Calculated properties

With PBEsol ΔSCF on r2SCAN+rVV10 geometries, we obtain for a C atom (bonded to 3 H and C; one of 2 alike) of intact adsorbed AlMe2(OiPr) on β-Si3N4(0001) with 6.0 NH2 and 6.0 NH per nm² (coverage 0.67 per nm²) (remark: not checked against measurements) a C 1s ΔBE relative to C bound to 3 H and C in gas-phase DMAI of -1.86 eV.